DFT results

With r2SCAN+rVV10, we obtain for a free-standing (101)-oriented anatase TiO₂ film (I41/amd, 4 cation layers thick) (2×1 cell, with 2 × (O replaced by 2 F) on each face per 39 Å² cell) (remark: not checked against measurements; these methods wrongly put other TiO2 phases below rutile) an energy relative to the bulk rutile (P42/mnm) phase and free HF and H2O at 0 K of -145.1 meV per cation and an excess energy of the underlying bulk polymorph over bulk rutile (P42/mnm) of -4.3 meV per cation.